Task: estimate the HSE result for a defect pair of a phosphorus dopant on a silicon site and an interstitial hydrogen atom ($\mathrm{P_{Si}}$–$\mathrm{H_{i}}$) in β-silicon nitride (space group #176) (charge +1, spin 1/2, about C1 symmetry, nucleus: N with 3 Si at 1.73 to 1.75 Å, 2.75 Å from the atom with the most spin) (remark: this charge is never the stable one).
Answer: principal ¹⁴N hyperfine value (smallest in size) -0.04 MHz, principal ¹⁴N hyperfine value (middle in size) -0.08 MHz, principal ¹⁴N hyperfine value (largest in size) 2.42 MHz and core-polarization part of the isotropic ¹⁴N hyperfine coupling -0.63 MHz

Task: estimate the HSE result for interstitial nitrogen ($\mathrm{N_{i}}$) in wurtzite gallium nitride (space group #186) (charge 0, spin 1/2, about Cs symmetry, nucleus: N with 1 N at 1.34 Å and 2 Ga at 1.88 to 1.90 Å, part of the defect and with the most spin).
Answer: principal ¹⁴N hyperfine value (smallest in size) -5.37 MHz, principal ¹⁴N hyperfine value (middle in size) -6.76 MHz, principal ¹⁴N hyperfine value (largest in size) 90.7 MHz and core-polarization part of the isotropic ¹⁴N hyperfine coupling -32.3 MHz